Calculated properties

hexafluoroacetylacetone (enol) adsorbed on dried amorphous SiO2, with strained, exposed Si and 1.4 free OH per nm² (coverage 0.69 per nm², intact) was studied in r²SCAN+rVV10 (remark: one small patch, and a learned potential made the glass; the surface is metastable, as it has a lower form; at best metastable, as a reacted form is lower in r2SCAN+rVV10), where its shortest H···O hydrogen-bond distance (surface O-H donor) equals 1.99 Å, its largest change in C-F bond length on adsorption equals 0.017 Å and its largest change in O-H bond length on adsorption equals -0.012 Å.